Formula  Theory  Remark  Result
glassy B17Si12.6Ba9.9O60.6  r2SCAN with HSE06's shift  a learned potential made the glass  calculated Tauc optical gap 6.58 eV; refractive index at 633 nm 1.602
glassy Si22.9Zr5.8Y5.5O65.8  r2SCAN+rVV10  a learned potential made the glass  mass density (ρ) 3.359 g/cm3; E-modulus 86.5 GPa; average cation coordination number 4.79; bond length (mean) 1.888 Å; formation energy E_f -3.21 eV atom⁻¹
glassy Si31.4Y2.4O66.3  r2SCAN with HSE06's shift  a learned potential made the glass  calculated Tauc optical gap 6.72 eV; refractive index at 633 nm 1.486
glassy (Zn0.71Mg0.29)O  r2SCAN+rVV10  a learned potential made the glass  mass density (ρ) 4.749 g/cm3; E-modulus 91.3 GPa; average cation coordination number 4.12; bond length (mean) 1.983 Å; formation energy E_f -1.88 eV atom⁻¹